At the ωB97X-D3(BJ) level, the gas-phase abstraction Hf(CH3O)4 + F → Hf(CH3O)3(HCHO) + HF shows a q_Hf (Hirshfeld, product 1) of 0.89 e, an interatomic distance R(F-H) of the newly created bond in the second product of 0.93 Å, a F-H Mayer BO (bond formed, product 2) of 0.97 and a q_Hirshfeld(F) in product 2 of -0.22 e. At the ωB97X-D3(BJ) level, Hf(CH₃O)₄ + CH₃ → Hf(CH₃O)₃(HCHO) + CH₄ (abstraction, gas phase) shows a q_Hf (Hirshfeld, product 1) of 0.89 e, an interatomic distance R(C-H) of the newly created bond in the second product of 1.10 Å, a C-H Mayer BO (bond formed, product 2) of 1.00 and a q_Hirshfeld(C) in product 2 of -0.17 e.